DFT results

Heusler InNi2Zr | DFT (PBEsol) | density 8.88 g/cm³ | energy above competing phases 0 meV/atom | states at Fermi level 0.84 per eV per atom
CN2OSr2 (space group Ibam) | DFT (r2SCAN) | density 3.91 g/cm³ | energy above competing phases 60 meV/atom | cohesive energy 5.52 eV/atom
N2PrTi (space group R-3m) | DFT (r2SCAN) | density 7.00 g/cm³ | energy above competing phases 207 meV/atom | states at Fermi level 0.31 per eV per atom
GdFeO3-type O3TbV | r2SCAN+U | density 7.55 g/cm³ | energy above competing phases -66 meV/atom
CsH2KO2 (space group I4/mcm) | r2SCAN+rVV10 | density 3.51 g/cm³ | energy above competing phases 35 meV/atom | cohesive energy 3.45 eV/atom
dimolybdenum trioxide (Mo2O3) (space group R-3c) | r2SCAN+U | density 6.62 g/cm³ | energy above competing phases -79 meV/atom
Ba3CrSe5 (space group P63/mcm) | DFT (r2SCAN) | density 5.64 g/cm³ | energy above competing phases 53 meV/atom | cohesive energy 4.26 eV/atom | states at Fermi level 0.07 per eV per atom
La2PtSi3 (space group P6/mmm) | DFT (r2SCAN) | density 7.01 g/cm³ | energy above competing phases -75 meV/atom | cohesive energy 5.69 eV/atom | states at Fermi level 0.50 per eV per atom